Simulation summary

r2SCAN meta-GGA run on antipolar ZrO2 (orthorhombic, Pbca, No. 61) with cation-site occupancies of 6.25% La and 3.12% Si and a compensating O-site vacancy fraction of 1.56%, zero stress, one Zr29La2SiO63 special quasirandom structure (SQS) (remark: not checked against measurements) finished: shortest edge of the pseudocubic cell = 5.094 Å, middle edge of the pseudocubic cell = 5.146 Å, longest edge of the pseudocubic cell = 5.282 Å
DFT (PBEsol) run on tetragonal (P42/nmc) HfO2 with Nb on 12.5% of the cation sites and N on 6.25% of the anion sites, stress-free, one quasi-random Hf28Nb4O60N4 cell (remark: not checked against measurements) finished: shortest edge of the pseudocubic cell = 5.043 Å, middle edge of the pseudocubic cell = 5.052 Å, longest edge of the pseudocubic cell = 5.189 Å
DFT (PBEsol) run on HfO2 + 3.12 at.% Co (cation basis), orthorhombic Pbca, antipolar, with 1.56% of O sites empty to balance the dopant charge, zero stress, one Hf31CoO63 special quasirandom structure (SQS) (remark: not checked against measurements) finished: shortest edge of the pseudocubic cell = 4.987 Å, middle edge of the pseudocubic cell = 5.054 Å, longest edge of the pseudocubic cell = 5.212 Å
r2SCAN+rVV10 run on dual cation-doped m-HfO2 (P21/c) with Al on 6.25% and Ce on 3.12% of cation sites and charge-compensating vacancies on 1.56% of O sites, zero stress, one Hf29Al2CeO63 special quasirandom structure (SQS) (remark: not checked against measurements) finished: shortest edge of the pseudocubic cell = 5.094 Å, middle edge of the pseudocubic cell = 5.158 Å, longest edge of the pseudocubic cell = 5.253 Å
r2SCAN+rVV10 run on monoclinic (P21/c) ZrO2 with Si on 6.25% of the cation sites, clamped to the polar phase's (111) plane at +1% biaxial strain, in its own lowest orientation, one quasi-random Zr30Si2O64 cell (remark: not checked against measurements; the monoclinic phase is strongly distorted) finished: shortest edge of the pseudocubic cell = 5.068 Å, middle edge of the pseudocubic cell = 5.232 Å, longest edge of the pseudocubic cell = 5.442 Å
r2SCAN meta-GGA run on P42/nmc Hf0.5Zr0.5O2 containing 3.12 cation% Ge and non-compensating O vacancies on 1.56% of the O sublattice, zero stress, one Zr16Hf15GeO63 special quasirandom structure (SQS) (remark: not checked against measurements; the tetragonal cell is distorted, and is tetragonal only on average) finished: shortest edge of the pseudocubic cell = 5.082 Å, middle edge of the pseudocubic cell = 5.088 Å, longest edge of the pseudocubic cell = 5.213 Å
HSE06 hybrid DFT run on tetragonal (P42/nmc) Hf0.75Zr0.25O2 with Sc on 6.25% of the cation sites and compensating vacancies on 1.56% of the O sites, stress-free, one quasi-random Hf23Zr7Sc2O63 cell (remark: not checked against measurements) finished: shortest edge of the pseudocubic cell = 5.063 Å, middle edge of the pseudocubic cell = 5.063 Å, longest edge of the pseudocubic cell = 5.165 Å
r2SCAN meta-GGA run on ZrO2 in the tetragonal P42/nmc structure with Sr replacing 6.25% of the cations, charge-balanced by vacancies on 3.12% of the O sites, zero stress, one Zr30Sr2O62 special quasirandom structure (SQS) (remark: not checked against measurements) finished: shortest edge of the pseudocubic cell = 5.123 Å, middle edge of the pseudocubic cell = 5.138 Å, longest edge of the pseudocubic cell = 5.200 Å
HSE06 hybrid DFT run on Ta-doped monoclinic HfO2 (P21/c) with 12.5% of cation sites doped and charge-compensating cation vacancies on 3.12% of cation sites, zero stress, one Hf27Ta4O64 special quasirandom structure (SQS) (remark: not checked against measurements) finished: shortest edge of the pseudocubic cell = 5.112 Å, middle edge of the pseudocubic cell = 5.162 Å, longest edge of the pseudocubic cell = 5.283 Å
DFT-LDA run on ZrO2 in the tetragonal P42/nmc structure with Ca replacing 3.12% of the cations, charge-balanced by vacancies on 1.56% of the O sites, Zr31CaO63 SQS supercell, one configuration, matched to the polar phase's (001) plane at +1% biaxial strain, own lowest-energy orientation (remark: not checked against measurements) finished: shortest edge of the pseudocubic cell = 5.005 Å, middle edge of the pseudocubic cell = 5.070 Å, longest edge of the pseudocubic cell = 5.266 Å
r2SCAN meta-GGA run on vacancy-compensated Ba-doped ZrO2 (monoclinic, P21/c) with 3.12% Ba on cation sites and 1.56% vacancies on O sites, Zr31BaO63 SQS supercell, one configuration, matched to the polar phase's (001) plane at -1% biaxial strain, own lowest-energy orientation (remark: not checked against measurements) finished: shortest edge of the pseudocubic cell = 5.024 Å, middle edge of the pseudocubic cell = 5.255 Å, longest edge of the pseudocubic cell = 5.358 Å
r2SCAN+rVV10 run on antipolar HfO2 (orthorhombic, Pbca, No. 61) with cation-site occupancies of 12.5% Y and 6.25% Ge and a compensating O-site vacancy fraction of 3.12%, zero stress, one Hf26Y4Ge2O62 special quasirandom structure (SQS) (remark: not checked against measurements) finished: shortest edge of the pseudocubic cell = 5.052 Å, middle edge of the pseudocubic cell = 5.085 Å, longest edge of the pseudocubic cell = 5.216 Å
r2SCAN meta-GGA run on tetragonal (P42/nmc) Hf0.5Zr0.5O2 with Lu on 6.25% of the cation sites and compensating vacancies on 1.56% of the O sites, stress-free, one quasi-random Hf15Zr15Lu2O63 cell (remark: not checked against measurements) finished: shortest edge of the pseudocubic cell = 5.087 Å, middle edge of the pseudocubic cell = 5.092 Å, longest edge of the pseudocubic cell = 5.188 Å
DFT (PBEsol) run on polar Pca2₁ phase of ZrO2 with 6.25 cat.% Ti, Zr30Ti2O64 SQS supercell, one configuration, matched to the polar phase's (111) plane at +2% biaxial strain, own lowest-energy orientation (remark: not checked against measurements) finished: shortest edge of the pseudocubic cell = 5.065 Å, middle edge of the pseudocubic cell = 5.081 Å, longest edge of the pseudocubic cell = 5.310 Å
DFT-LDA run on Hf0.5Zr0.5O2 + 6.25 at.% Ti (cation basis), orthorhombic Pbca, antipolar, Hf15Zr15Ti2O64 SQS supercell, one configuration, matched to the polar phase's (111) plane at +3% biaxial strain, own lowest-energy orientation (remark: not checked against measurements) finished: shortest edge of the pseudocubic cell = 5.022 Å, middle edge of the pseudocubic cell = 5.057 Å, longest edge of the pseudocubic cell = 5.243 Å
DFT (PBEsol) run on monoclinic Hf0.5Zr0.5O2 (P21/c), Hf16Zr16O64 SQS supercell, one configuration, matched to the polar phase's (111) plane at +3% biaxial strain, own lowest-energy orientation (remark: not checked against measurements) finished: shortest edge of the pseudocubic cell = 4.967 Å, middle edge of the pseudocubic cell = 5.134 Å, longest edge of the pseudocubic cell = 5.339 Å
r2SCAN meta-GGA run on tetragonal (P42/nmc) Hf0.5Zr0.5O2 with Dy on 12.5% of the cation sites and compensating vacancies on 3.12% of the O sites, stress-free, one quasi-random Hf14Zr14Dy4O62 cell (remark: not checked against measurements; the tetragonal cell is distorted, and is tetragonal only on average; nearer to cubic than to tetragonal) finished: shortest edge of the pseudocubic cell = 5.128 Å, middle edge of the pseudocubic cell = 5.139 Å, longest edge of the pseudocubic cell = 5.151 Å
DFT (PBEsol) run on non-polar orthorhombic (Pbcn) Hf0.5Zr0.5O2 with Al on 12.5% of the cation sites and Nb on 12.5% of the cation sites, stress-free, one quasi-random Hf12Zr12Al4Nb4O64 cell (remark: not checked against measurements) finished: shortest edge of the pseudocubic cell = 4.866 Å, middle edge of the pseudocubic cell = 5.114 Å, longest edge of the pseudocubic cell = 5.627 Å
DFT (PBEsol) run on HfO2 in the tetragonal P42/nmc structure with Mg replacing 3.12% of the cations, charge-balanced by vacancies on 1.56% of the O sites, Hf31MgO63 SQS supercell, one configuration, matched to the polar phase's (111) plane at -3% biaxial strain, own lowest-energy orientation (remark: not checked against measurements; the tetragonal cell is distorted, and is tetragonal only on average) finished: shortest edge of the pseudocubic cell = 5.106 Å, middle edge of the pseudocubic cell = 5.112 Å, longest edge of the pseudocubic cell = 5.232 Å
r2SCAN+rVV10 run on monoclinic (P21/c) Hf0.5Zr0.5O2 with Y on 12.5% of the cation sites and W on 6.25% of the cation sites, stress-free, one quasi-random Hf13Zr13Y4W2O64 cell (remark: not checked against measurements) finished: shortest edge of the pseudocubic cell = 5.136 Å, middle edge of the pseudocubic cell = 5.231 Å, longest edge of the pseudocubic cell = 5.280 Å
r2SCAN+rVV10 run on dual cation-doped m-Hf0.5Zr0.5O2 (P21/c) with La on 3.12% and Gd on 3.12% of cation sites and charge-compensating vacancies on 1.56% of O sites, zero stress, one Hf15Zr15LaGdO63 special quasirandom structure (SQS) (remark: not checked against measurements) finished: shortest edge of the pseudocubic cell = 5.131 Å, middle edge of the pseudocubic cell = 5.235 Å, longest edge of the pseudocubic cell = 5.295 Å
r2SCAN+rVV10 run on tetragonal polymorph of ZrO2 (P42/nmc) with germanium replacing 6.25% of the host cations, Zr30Ge2O64 SQS supercell, one configuration, matched to the polar phase's (111) plane at -2% biaxial strain, own lowest-energy orientation (remark: not checked against measurements) finished: shortest edge of the pseudocubic cell = 5.055 Å, middle edge of the pseudocubic cell = 5.061 Å, longest edge of the pseudocubic cell = 5.238 Å
DFT (PBEsol) run on monoclinic (P21/c) ZrO2 with Lu on 3.12% of the cation sites and Nb on 3.12% of the cation sites, stress-free, one quasi-random Zr30LuNbO64 cell (remark: not checked against measurements) finished: shortest edge of the pseudocubic cell = 5.127 Å, middle edge of the pseudocubic cell = 5.211 Å, longest edge of the pseudocubic cell = 5.294 Å
DFT-LDA run on ZrO2 in the tetragonal P42/nmc structure with Y replacing 18.8% of the cations, charge-balanced by vacancies on 4.69% of the O sites, zero stress, one Zr26Y6O61 special quasirandom structure (SQS) (remark: nearer to cubic than to tetragonal) finished: shortest edge of the pseudocubic cell = 5.081 Å, middle edge of the pseudocubic cell = 5.084 Å, longest edge of the pseudocubic cell = 5.085 Å
r2SCAN+rVV10 run on ZrO2 in the tetragonal P42/nmc structure with Nd replacing 6.25% of the cations, charge-balanced by vacancies on 1.56% of the O sites, Zr30Nd2O63 SQS supercell, one configuration, matched to the polar phase's (111) plane at 0% biaxial strain, own lowest-energy orientation (remark: not checked against measurements; the tetragonal cell is distorted, and is tetragonal only on average) finished: shortest edge of the pseudocubic cell = 5.114 Å, middle edge of the pseudocubic cell = 5.141 Å, longest edge of the pseudocubic cell = 5.203 Å
HSE06 hybrid DFT run on ZrO2 in the tetragonal P42/nmc structure with In replacing 6.25% of the cations, charge-balanced by vacancies on 1.56% of the O sites, zero stress, one Zr30In2O63 special quasirandom structure (SQS) (remark: not checked against measurements) finished: shortest edge of the pseudocubic cell = 5.081 Å, middle edge of the pseudocubic cell = 5.083 Å, longest edge of the pseudocubic cell = 5.197 Å
r2SCAN meta-GGA run on Sc-doped antipolar o-HfO2 (Pbca), Sc on 6.25% of cation sites, 1.56% compensating and 3.12% uncompensated V_O as fractions of O sites, zero stress, one Hf30Sc2O61 special quasirandom structure (SQS) (remark: not checked against measurements) finished: shortest edge of the pseudocubic cell = 5.005 Å, middle edge of the pseudocubic cell = 5.055 Å, longest edge of the pseudocubic cell = 5.218 Å
HSE06 hybrid DFT run on monoclinic (P21/c) Hf0.5Zr0.5O2 with Si on 9.38% of the cation sites, stress-free, one quasi-random Zr15Hf14Si3O64 cell (remark: not checked against measurements; the monoclinic phase is strongly distorted) finished: shortest edge of the pseudocubic cell = 5.084 Å, middle edge of the pseudocubic cell = 5.108 Å, longest edge of the pseudocubic cell = 5.357 Å
r2SCAN meta-GGA run on vacancy-compensated Ga-doped ZrO2 (monoclinic, P21/c) with 6.25% Ga on cation sites and 1.56% vacancies on O sites, Zr30Ga2O63 SQS supercell, one configuration, matched to the polar phase's (111) plane at +1% biaxial strain, own lowest-energy orientation (remark: not checked against measurements) finished: shortest edge of the pseudocubic cell = 4.961 Å, middle edge of the pseudocubic cell = 5.133 Å, longest edge of the pseudocubic cell = 5.291 Å
r2SCAN meta-GGA run on vacancy-compensated Sc-doped HfO2 (monoclinic, P21/c) with 6.25% Sc on cation sites and 1.56% vacancies on O sites, Hf30Sc2O63 SQS supercell, one configuration, matched to the polar phase's (001) plane at 0% biaxial strain, own lowest-energy orientation (remark: not checked against measurements) finished: shortest edge of the pseudocubic cell = 5.030 Å, middle edge of the pseudocubic cell = 5.240 Å, longest edge of the pseudocubic cell = 5.279 Å
r2SCAN meta-GGA run on tetragonal (P42/nmc) Hf0.5Zr0.5O2 with Gd on 6.25% of the cation sites and Ta on 6.25% of the cation sites, stress-free, one quasi-random Hf14Zr14Gd2Ta2O64 cell (remark: not checked against measurements; the tetragonal cell has distorted in this method) finished: shortest edge of the pseudocubic cell = 5.099 Å, middle edge of the pseudocubic cell = 5.100 Å, longest edge of the pseudocubic cell = 5.258 Å
r2SCAN+rVV10 run on Pbcn-phase HfO2 with Bi substituting 12.5% of the cations, compensated by O vacancies at 3.12% of O sites, zero stress, one Hf28Bi4O62 special quasirandom structure (SQS) (remark: not checked against measurements) finished: shortest edge of the pseudocubic cell = 4.964 Å, middle edge of the pseudocubic cell = 5.229 Å, longest edge of the pseudocubic cell = 5.698 Å